According to r²SCAN+rVV10, Cs2CeS2Br2 [I4/mmm] has a volume per atom of 36 Å³/atom.

At the r2SCAN level, Pd9 Sb1 V2 [P4/mmm] shows a volume per atom of 15 Å³/atom.

According to r²SCAN+rVV10, Cl10 Cs3 O1 Ru2 [I4/mmm] has a volume per atom of 29 Å³/atom.

According to r2SCAN, La1 Pt1 Sn2 [P21/m] has a volume per atom of 25 Å³/atom.

According to r2SCAN, Ge1 N4 Sr4 [P21/c] has a volume per atom of 18 Å³/atom.

At the r2SCAN level, B1 Ba1 Bi1 O4 [C2/m] shows a volume per atom of 16 Å³/atom.

At the r2SCAN level, C2 P1 Si1 Ta4 [P-6m2] shows a volume per atom of 14 Å³/atom.

According to r2SCAN, InGa2AlS6 [C2/c] has a volume per atom of 20 Å³/atom.

At the r2SCAN level, CmHSe [P-6m2] shows a volume per atom of 18 Å³/atom.

At the r2SCAN level, Rh5 Y6 Zn1 [Immm] shows a volume per atom of 20 Å³/atom.

At the r2SCAN level, Ho2NiGe6 [Amm2] shows a volume per atom of 19 Å³/atom.

According to r²SCAN+rVV10, Rb2Ag2PuSe4 [C2/m] has a volume per atom of 28 Å³/atom.